DFT results

formula & theory & remark & result \\
\hline
Σ37 (743)[-111] symmetric tilt grain boundary in CsCl-type IrAl & RPBE & not checked against measurements; may depend on the cell's size & grain boundary energy 1.000 J/m² \\
Σ9(111)/(1̄1̄5)[11̄0] asymmetric tilt grain boundary of fcc aluminum & PBEsol & the same calculation in r2SCAN missed its lab check & grain boundary energy 0.444 J/m² \\
Σ43 (335)[1-10] symmetric tilt grain boundary in rock-salt TaC & r2SCAN & not checked against measurements & grain boundary energy 2.182 J/m²; excess volume per area 0.21 Å \\
Σ83 (992)[1-10] symmetric tilt grain boundary in bcc W & PBEsol & the same calculation in r2SCAN missed its lab check & grain boundary energy 2.356 J/m² \\
Σ77 (645)[11-2] symmetric tilt grain boundary in bcc Mo & PBEsol & the same calculation in r2SCAN missed its lab check & grain boundary energy 2.022 J/m² \\
Σ7 (321)[-111] symmetric tilt grain boundary in fcc Ir & PBEsol & the same calculation in r2SCAN missed its lab check & grain boundary energy 1.681 J/m² \\
[11̄0] symmetric tilt boundary Σ11(332) in FCC Rh & r2SCAN & this method missed its lab check & grain boundary energy 1.194 J/m²; excess volume per area 0.24 Å \\
asymmetric Σ3 (775̄)/(1̄ 1̄ 11) [11̄0] tilt boundary in diamond-cubic silicon & HSE06 & not checked against measurements; a lower structure may exist; may depend on the cell's size & grain boundary energy 0.902 J/m² \\
the Σ11 (441)/(-2-25)[1-10] asymmetric tilt grain boundary in fcc Ag & r2SCAN & this method missed its lab check; a lower structure may exist; may depend on the cell's size & grain boundary energy 0.423 J/m²; excess volume per area 0.21 Å \\
Σ27 (115)[1-10] symmetric tilt grain boundary in fcc Cu & RPBE & the same calculation in r2SCAN missed its lab check; may depend on the cell's size & grain boundary energy 0.618 J/m² \\
the Σ29 (423)[11-2] symmetric tilt grain boundary in fluorite CoSi2 & RPBE & not checked against measurements; may include another fault beside the boundary; a lower structure may exist & grain boundary energy 1.084 J/m² \\
Σ3 (111̄)/(1̄1̄5) [11̄0] asymmetric tilt grain boundary in gold, fcc phase & r2SCAN & this method missed its lab check; a lower structure may exist & grain boundary energy 0.299 J/m²; excess volume per area 0.28 Å \\
Σ25(430)[001] symmetric tilt GB in bcc Nb & RPBE & the same calculation in r2SCAN missed its lab check; may depend on the cell's size & grain boundary energy 0.701 J/m² \\
Σ21 (4-21)[11-2] symmetric tilt grain boundary in rock-salt HfN & RPBE & not checked against measurements & grain boundary energy 1.538 J/m² \\
asymmetric 101° grain boundary (-1 -2 0)/(0 2 1) in C49 ZrSi2 & PBEsol & not checked against measurements & grain boundary energy 1.01 J/m² \\
C11b MoSi₂ grain boundary (asymmetric, 56°, planes (1̄ 1 1̄0)/(1 0 1)) & r2SCAN & not checked against measurements & grain boundary energy 2.44 J/m² \\
(1 1 2̄ 10) symmetric tilt boundary about the [11̄00] axis in hexagonal close-packed Ru & r2SCAN & this method missed its lab check & grain boundary energy 2.093 J/m²; excess volume per area 0.26 Å \\
Σ17(334)[11̄0] STGB in bcc Ta & RPBE & the same calculation in r2SCAN missed its lab check; a lower structure may exist; may depend on the cell's size & grain boundary energy 1.302 J/m² \\
Σ57 (445)[1-10] symmetric tilt grain boundary in CsCl-type NiAl & PBEsol & not checked against measurements & grain boundary energy 1.002 J/m² \\
(332)[11̄0] symmetric tilt grain boundary in WSi₂ with the C11b structure & RPBE & not checked against measurements & grain boundary energy 1.717 J/m² \\
Σ7 (111) twist grain boundary in fluorite NiSi2 & RPBE & not checked against measurements & grain boundary energy 0.689 J/m² \\
(211) twin boundary in rutile SnO2 & r2SCAN & not checked against measurements & grain boundary energy 0.961 J/m²; excess volume per area -0.02 Å \\
asymmetric 46.8° grain boundary (1 -12 8)/(14 -3 2) (Σ19) in L12 Al3Sc & RPBE & not checked against measurements & grain boundary energy 0.87 J/m² \\
Σ19 (32-50)[0001] symmetric tilt grain boundary in hcp Hf & r2SCAN & this method missed its lab check; may depend on the cell's size & grain boundary energy 0.624 J/m²; excess volume per area 0.04 Å \\